{"formula": "LiLa2N6", "sg": "C2/m", "xc": "r2SCAN meta-GGA", "density ρ [g/cm³]": 4.41, "cohesive energy per atom [eV per atom]": 4.96, "electronic density of states at the Fermi level N(EF) [per eV per atom]": 0.53}
{"formula": "Ni3CdBiS2", "sg": "R-3m", "xc": "DFT (PBEsol)", "density ρ [g/cm³]": 8.21, "electronic density of states at the Fermi level N(EF) [per eV per atom]": 0.39}
{"formula": "K2Hf(BO3)2", "sg": "P21/m", "xc": "r2SCAN meta-GGA", "density ρ [g/cm³]": 4.11, "E_compound − E_competing phases [meV per atom]": 39, "cohesive energy per atom [eV per atom]": 6.24}
{"formula": "CaIr2Si2", "sg": "I4/mmm", "xc": "DFT (PBEsol)", "density ρ [g/cm³]": 9.71, "electronic density of states at the Fermi level N(EF) [per eV per atom]": 0.28}
{"formula": "ErMoC2", "sg": "Pnma", "xc": "r2SCAN meta-GGA", "density ρ [g/cm³]": 9.40, "E_compound − E_competing phases [meV per atom]": 20, "electronic density of states at the Fermi level N(EF) [per eV per atom]": 0.35}
{"formula": "Rh2BeH2", "sg": "I4/mmm", "xc": "r2SCAN meta-GGA", "density ρ [g/cm³]": 8.72, "E_compound − E_competing phases [meV per atom]": 46, "cohesive energy per atom [eV per atom]": 4.08, "electronic density of states at the Fermi level N(EF) [per eV per atom]": 0.35}
{"formula": "CsRb2LuF6", "sg": "P21", "xc": "r2SCAN meta-GGA", "density ρ [g/cm³]": 4.65, "E_compound − E_competing phases [meV per atom]": 4, "cohesive energy per atom [eV per atom]": 4.73}
{"formula": "LiCuBeSi", "sg": "F-43m", "xc": "r2SCAN meta-GGA", "density ρ [g/cm³]": 4.02, "E_compound − E_competing phases [meV per atom]": 151, "cohesive energy per atom [eV per atom]": 3.53, "electronic density of states at the Fermi level N(EF) [per eV per atom]": 0.14}